DFT results

interstitial F at the coincidence interface of C54 TiSi2(001) with Ti-terminated TiN(111), one solute atom per 1.38 nm², matched at 7:19 surface cells, rotated by 4.2°, TiN strained by -3.1% and -3.6%, with a the shortest axis and c the longest by DFT (r2SCAN) (remark: this method missed its lab check; an idealized interface, with no sites tried inside the TiN; may not be fully relaxed; the host has moments that may be an artifact; the interface was relaxed in a higher electronic state; the conductor would break within itself first) → Rice-Wang change in work of separation per solute atom, solute on the TiN fracture surface (negative if embrittling) -2.33 eV, change in ideal work of separation per unit area on solute segregation, solute remaining on the TiN surface -0.27 J m-2
bare (100)-oriented NbN surface, recoil ejection of N from the surface, individual trajectory of nitrogen recoiling perpendicularly outward from the very top of the slab, initial kinetic energy 7.93 eV, 5 N–Nb bonds to the surface, 0 K, 0.78 nm² cell by r2SCAN molecular dynamics → sphere-integrated magnetic moment on the N after 5.23 fs 0.00 μ_B, sphere-integrated magnetic moment on the N after 10.97 fs 0.00 μ_B, sphere-integrated magnetic moment on the N after 16.76 fs 0.00 μ_B, sphere-integrated magnetic moment on the N after 26.43 fs 1.32 μ_B, sphere-integrated magnetic moment on the N after 40.92 fs 1.64 μ_B, sphere-integrated magnetic moment on the N after 57.76 fs 1.77 μ_B